compound & case & method & remark & result \\
\hline
Si(110), with one H on each top Si atom versus amorphous SiO2 with 4.1 OH per nm² & initial uptake of AsH3 with no inhibitor, partial pressure of the precursor: 10 Pa & transition-state theory on rev-vdW-DF2//r2SCAN+rVV10 (no better than guessing on published processes) & this method missed its lab check on sticking probabilities; first steps on ideal surfaces, not a film's selectivity; one patch of a glass that a learned potential made; the limits are for a further step that takes 1 s or no time; the slab has a lower form; this approach missed its lab check on selectivity & lower limit of log10 of the uptake rate on H-terminated Si(110) over that on SiO2 (400 °C) 0.4; lower limit of log10 of the uptake rate on H-terminated Si(110) over that on SiO2 (500 °C) 0.4; lower limit of log10 of the uptake rate on H-terminated Si(110) over that on SiO2 (600 °C) 0.4; upper limit of log10 of the uptake rate on H-terminated Si(110) over that on SiO2 (400 °C) 3.2; upper limit of log10 of the uptake rate on H-terminated Si(110) over that on SiO2 (500 °C) 2.8; upper limit of log10 of the uptake rate on H-terminated Si(110) over that on SiO2 (600 °C) 2.5 \\
bare copper(111) versus amorphous SiO2, OH coverage 4.1 nm⁻² & initial uptake of tetrakis(dimethylamido)zirconium after the inhibitor butanethiol (100 Pa; a layer with a one-molecule gap in each cell wherever it stays), partial pressure of the precursor: 10 Pa & transition-state theory on rev-vdW-DF2//r2SCAN+rVV10 (no better than guessing on published processes) & this method missed its lab check on sticking probabilities; first steps on ideal surfaces, not a film's selectivity; one patch of a glass that a learned potential made; the slab has a lower form; this approach missed its lab check on selectivity; uptake on SiO2 may be too high & log10 of the uptake rate on Cu(111) over that on SiO2 (150 °C) -33.9; log10 of the uptake rate on Cu(111) over that on SiO2 (250 °C) -29.0 \\
Hf0.5Zr0.5O2 (polar orthorhombic Pca2₁) doped with Y on 6.25% of the cation sublattice and charge-balanced by vacancies on 1.56% of O sites & 0% biaxially strained (001) film, disorder represented by a single Hf15Zr15Y2O63 SQS, concerted polarization flip via Pbcm as the oxygens pass between cations from one side of their plane to the other & LDA & the same calculation in r2SCAN+rVV10 missed its lab check; real films switch at far lower fields & intrinsic coercive field from the path's steepest slope (forward) 18.0 MV/cm; intrinsic coercive field from the path's steepest slope (backward) 17.3 MV/cm \\
solution-phase equilibrium NH3 + [Cu(NH3)2(H2O)4]²⁺ ⇌ [Cu(NH3)3(H2O)2]²⁺ + 2 H2O (solvent: water) & - & ωB97M-V/C-PCM//B3LYP-D4 with no outer waters & the same calculation in ωB97M-V/SMD missed its lab check & log10 of the binding constant at 25 °C 4.5 \\
the second transition state in the aqueous cleavage of the Si-Ge bond of SiH2(GeH3)-GeH3 (a cluster model of SiGe) by NH2O⁻ & 3 further explicit waters, etchant at 1 mol/L, associative path; at this point: Si-Ge breaks & B3LYP-D4/C-PCM & - & Si-Ge distance (bond to the leaving group) 2.818 Å; magnitude of the imaginary frequency 125 cm-1 \\
gaseous B(NMe2)2⁻ & anion of: bis(dimethylamido)boron & ωB97M-V//ωB97X-D3(BJ) & the ion is at best metastable & ground-state spin multiplicity 1 \\
H/Si(001)-(2×1), H-covered everywhere but the reaction site & reaction Si2H6(g) → SiH3* + SiH3* (dissociative adsorption) at the two atoms of one dimer (bare Si and bare Si), 2.36 nm² supercell & HSE06-D3(BJ)//r2SCAN+rVV10 with a CCSD(T) cluster correction & r2SCAN+rVV10 missed its lab check on barriers & activation barrier (from the adsorbed state) 0.74 eV; transition-state energy (relative to the separated reactants) 0.29 eV; reverse barrier 3.05 eV; overall barrier (largest rise from any state to a later one) 0.74 eV \\
adsorbate-free Rh (111) facet & O atom (in C8H10O2Ru; bonded to C; one of 2 alike) of the adsorbed product of the step Ru(dmbd)(CO)3 → Ru(dmbd)(CO)2* + CO* (dmbd = 2,3-dimethylbutadiene), at a coverage of 1.01/nm² & r2SCAN+rVV10 & the product may have lower forms & bond length O-C 1.18 Å; height above the adsorbate-free surface's top heavy atom 2.8 Å \\
V_O near the orthorhombic Hf0.5Zr0.5O2(100)/amorphous SiO2 interface & 0.3 Å into the orthorhombic Hf0.5Zr0.5O2 from interface 1, at a site bonded to 1 Hf + 1 Si + 1 Zr & TASK & one site in one model; the same calculation in HSE06 missed its lab check & effective correlation energy U (charge +1) -1.16 eV; effective correlation energy U (charge 0) 1.75 eV; effective correlation energy U (charge -1) -0.13 eV \\
intermediate species in the vapor-phase ligand exchange of ZrF4 with Al(CH3)2Cl producing ZrClF3 and Al(CH3)2F & total spin 0, having both the existing and the new bonds & ωB97M-V//ωB97X-D3(BJ) & not checked against measurements & enthalpy at 298 K relative to the separated reactants -123.9 kJ/mol \\
ZrO2 (polar orthorhombic Pca2₁) doped with Ba on 3.12% of the cation sublattice and charge-balanced by vacancies on 1.56% of O sites & Zr31BaO63 SQS (one configuration), (111) film, in-plane strain -2% biaxial, single domain, long axis labelled 1, polarization axis labelled 3 with its sense taken from the fluorite parent & r2SCAN & not checked against measurements & piezoelectric constant d33,f of a clamped film (along its normal) -4.72 pm/V \\
reaction H2O* + F* → HF* + OH* on the Ir(211) surface & - & rev-vdW-DF2 & not checked against measurements & reaction energy (each species adsorbed separately) 0.12 eV \\
rutile stannic oxide & Pd_i & G0W0 from r2SCAN + r2SCAN relaxation energies & a lower state may be missing; less sure for a partly filled d or f shell; an unsure finite-size correction; the host's gap may be too narrow; not converged with the cell's size; not checked against measurements & transition level above valence band (+4/+3) 0.64 eV; transition level above valence band (+3/+2) 1.43 eV \\
adsorbate-free Mo (110) facet & C atom (bonded to 3 H and Si; one of 3 alike) of intact adsorbed SiMe3(NEt2), at a coverage of 0.89/nm² & r2SCAN+rVV10 & - & shortest bond length C-H 1.09 Å; longest bond length C-H 1.10 Å; bond length C-Si 1.87 Å; height above the adsorbate-free surface's top heavy atom 3.3 Å \\
gaseous Si(O)HBr & name: bromohydridooxosilicon & binary-encounter-Bethe (BEB) theory on Hartree-Fock orbitals with an ωB97M-V threshold & not checked against measurements & total electron-impact ionization cross section at 12 eV 0.201 Å²; total electron-impact ionization cross section at 15 eV 1.10 Å²; total electron-impact ionization cross section at 20 eV 3.06 Å²; total electron-impact ionization cross section at 30 eV 5.74 Å²; total electron-impact ionization cross section at 50 eV 7.89 Å²; total electron-impact ionization cross section at 70 eV 8.32 Å² \\
O vacancy in an Ru(0001)/amorphous SiO2/Ru(0001) stack with 1.1 more O per nm² & site in the amorphous SiO2 film with 2 Si bonds, 6.0 Å from the electrode's outermost plane at interface 1, 10.5×10¹³ cm⁻² & HSE06 & one site in one model; run without spin; not checked against measurements & formation energy at the electrode's Fermi level (against O2 molecules) 5.03 eV; scavenging energy to move this site's O into the electrode (negative if favourable) (between the electrode's inner atoms) 6.20 eV; energy to move this site's O to the nearer interface (negative if favourable) 1.89 eV \\
SiH2SiH2* + SiH3* formation from SiH3SiH2SiH2* on the (210) plane of TiSi with a terminating Si layer (unit cell edges b < c < a) & - & harmonic transition-state theory on optB88-vdW//rev-vdW-DF2 & the same calculation in rev-vdW-DF2 missed its lab check on barriers; an adsorbate has partly split & log10 of the forward rate constant in s⁻¹ (200 °C) 7.4; log10 of the forward rate constant in s⁻¹ (300 °C) 8.4; log10 of the forward rate constant in s⁻¹ (400 °C) 9.1 \\
second intermediate in the aqueous cleavage of the Ge-N bond of Ge(OH)3-NHGeH3 (a cluster model of germanium oxynitride) by acid hydrolysis with H3O⁺ & 3 further explicit waters, etchant at 1 mol/L, associative path; at this point: adduct & ωB97M-V/SMD//B3LYP-D4 & - & Ge-N Wiberg bond order (bond to the leaving group) 0.48; intrinsic atomic orbital charge on the central Ge 1.70 e; intrinsic atomic orbital charge on the leaving N -0.86 e \\
gaseous SiH2(NMe2) & name: (dimethylamido)dihydridosilicon & ωB97M-V//ωB97X-D3(BJ) & not checked against measurements & vertical ionization energy 7.00 eV; adiabatic ionization energy 6.20 eV; vertical electron affinity 0.40 eV; adiabatic electron affinity 1.17 eV; anion vertical detachment energy 1.96 eV \\
amorphous mixed oxide of indium, gallium and zinc in the atomic proportions 1:1:2 & O atom (bonded to 1 In, 1 Ga and 2 Zn; to 1 In, 1 Ga and 1 Zn without the defect; 3.52 Å from the defect) at an O vacancy (charge +2; the missing O was bonded to 1 In and 3 Zn; nearest metals Zn at 2.0 Å, Zn at 2.0 Å, Zn at 2.3 Å, In at 2.4 Å and In at 3.3 Å) & LAK on r2SCAN geometries & such values missed their lab check; a learned potential made the glass; includes a lasting rearrangement of the glass & quadrupole coupling C_Q of ¹⁷O 3.26 MHz \\
wet-etch step in which aqueous HF and H3O⁺ together break the Si-O bond of SiH(OH)2-OSiH3 (a cluster representing HSQ) & with 3 extra water molecules treated explicitly, 1 mol L⁻¹ preassembled etchant, via an associative pathway & DLPNO-CCSD(T)/CBS//B3LYP-D4 plus ωB97M-V/SMD solvation & this method missed its lab check & Gibbs energy of the reactant complex relative to the separated reactants (25 °C) 31.5 kJ/mol; Gibbs energy of the first transition state relative to the separated reactants (Si-F forms and H transfer, 25 °C) 64.4 kJ/mol; Gibbs energy of the first intermediate relative to the separated reactants (adduct, 25 °C) 47.0 kJ/mol; Gibbs energy of the second transition state relative to the separated reactants (H transfer, 25 °C) 49.0 kJ/mol; Gibbs energy of the second intermediate relative to the separated reactants (adduct, 25 °C) 38.1 kJ/mol; Gibbs energy of the product complex relative to the separated reactants (25 °C) 8.5 kJ/mol \\
SrTiO3 (perovskite) & (001) film at 0% biaxial strain, space group Cc, pseudocubic axes a ≤ b & PBEsol on r2SCAN+rVV10 geometries & not checked against measurements; its symmetry isn't settled & mean Born effective charge of Sr along a 2.54 e; mean Born effective charge of Sr along b 2.54 e; mean Born effective charge of Sr along c 2.55 e; mean Born effective charge of Ti along a 7.12 e; mean Born effective charge of Ti along b 7.12 e; mean Born effective charge of Ti along c 7.14 e \\
gaseous tricarbonyl(2,3-dimethylbutadiene)ruthenium (Ru(dmbd)(CO)3) & C atom (bonded to 3 H and C; one of 2 alike), isolated molecule & r2SCAN ΔSCF on r2SCAN+rVV10 geometries & its lab check passed, but lacked some of these elements & core-level C 1s binding energy (from the vacuum level, calibrated to one measured line) 290.92 eV; core-level C 1s binding-energy shift (relative to C bonded to 4 H in gaseous CH4) 0.08 eV; initial-state part of the C 1s shift (relative to C bonded to 4 H in gaseous CH4) 0.95 eV; final-state (screening) part of the C 1s shift (relative to C bonded to 4 H in gaseous CH4) -0.87 eV \\
m-hafnia & Co_i, spin magnetic moments of 1 and 0 μB in charge states -2 and -3, respectively & HSE06 + one-dimensional multiphonon theory & one charge is never the lowest (negative U); may be a broken-symmetry spin state; other routes probably dominate; such values missed their lab check badly, and real capture can be far faster & direct multiphonon capture cross-section at 300 K (electron capture at charge -2) 4.4e-22 cm²; direct multiphonon capture cross-section at 150 K (electron capture at charge -2) 7.1e-24 cm²; direct multiphonon capture cross-section at 450 K (electron capture at charge -2) 3e-21 cm²; direct multiphonon capture coefficient at 300 K (electron capture at charge -2) 4.1e-15 cm³/s; activation energy of the capture cross-section near 300 K (electron capture at charge -2) 0.14 eV \\
aqueous Y-O scission with H3PO4 as the etching species (Y(OH)F(H2O)-OY(OH)2(H2O) cluster for Y2O3) & 3 added explicit waters, c(etchant) = 1 mol/L, via initial addition of the new group to the metal & r2SCAN-D4/SMD//B3LYP-D4 & this method missed its lab check; the vibrations don't confirm a saddle; includes the metal's uptake of water; the metal may hold too few waters; forms with a further bridge, which can be much lower, were left out & Gibbs energy of the fourth transition state relative to the separated reactants (Y-O breaks, 25 °C) -139.6 kJ/mol \\
gaseous RhMe⁺ & doublet, cation of: methylrhodium & ωB97X-D3(BJ) & - & zero-point energy 0.939 eV; lowest harmonic wavenumber 533 cm-1; highest harmonic wavenumber 3148 cm-1 \\
ZrO2 (polar orthorhombic, No. 29) doped with Y and Ta on 12.5% and 12.5% of the cation sites respectively & fully relaxed, single Zr24Y4Ta4O64 SQS & HSE06 & not checked against measurements & mean optical permittivity 4.64 \\
amorphous Al2O3 with 7.2 OH/nm² & reaction Mo(MeCp)(CO)2(NO) → Mo(MeCp)(CO)(NO)* + CO (Mo(MeCp)(CO)2(NO) = dicarbonyl(methylcyclopentadienyl)(nitrosyl)molybdenum) at a full inhibitor layer of bis(dimethylamino)dimethylsilane (bound by SiMe2(NMe2)2 + H* → SiC4H12N* + C2H7N; 1.8 per nm²), less one molecule per cell,, A = 1.11 nm², P = 10 Pa & transition-state theory on r2SCAN+rVV10 & not checked against measurements; an unconfirmed saddle; one patch of a glass that a learned potential made; the slab has a lower form; with estimated vibrations & log10 of the net rate per site in s⁻¹, ignoring competing reactions (150 °C) -6.1; log10 of the net rate per site in s⁻¹, ignoring competing reactions (250 °C) -5.4; log10 of the net rate per site in s⁻¹, ignoring competing reactions (350 °C) -4.9 \\
dissociative electron attachment to gas-phase RhF(NH2) yielding Rh(NH2)⁻ + F & - & ωB97M-V//ωB97X-D3(BJ) & not checked against measurements; a ground state's spin is unsure; spin-contaminated & thermochemical threshold energy at 0 K 3.50 eV \\
gallium(III) nitride & Ge_N, total spin moment of 1 μB in the +4 charge state and 2 μB in the +3 charge state, with a metastable structure in the +4 charge state & r2SCAN & it has rearranged away from the named sites; one charge is never the lowest (negative U); the same atoms are lower as another defect; the spin is unsure; one charge would lose its carrier to a band; this method missed its lab check & transition level above valence band (+4/+3) -0.34 eV; transition level below conduction band (+4/+3) 2.71 eV \\
amorphous mixed oxide of indium, gallium and zinc in the atomic proportions 1:3:2 & Ga atom (neighbours O at 1.82, 1.85, 1.86 and 1.92 Å; nearest metal In at 3.01 Å; 4.53 Å from the defect) at an O vacancy (charge +1; the missing O was bonded to 2 In, 1 Ga and 1 Zn; nearest metals In at 2.0 Å, In at 2.0 Å, Ga at 2.2 Å, Zn at 2.5 Å and Zn at 3.6 Å) & r2SCAN & not checked against measurements; a learned potential made the glass; this method's Ga and In couplings were 30 to 70% too small in two measured radicals; the isotropic part lacks core polarization; this form is never the stable one in HSE06 & isotropic ⁶⁹Ga hyperfine coupling 155 MHz; principal ⁶⁹Ga hyperfine value (smallest in size) 149 MHz; principal ⁶⁹Ga hyperfine value (middle in size) 149 MHz; principal ⁶⁹Ga hyperfine value (largest in size) 167 MHz \\
cubic SrNbO3 & r²SCAN geometry & LAK + Boltzmann transport with a constant mean free path & the same calculation in r2SCAN missed its lab check & ordinary weak-field Hall coefficient at 295 K (negative if electron-like) -3.09 ×10⁻¹⁰ m³/C \\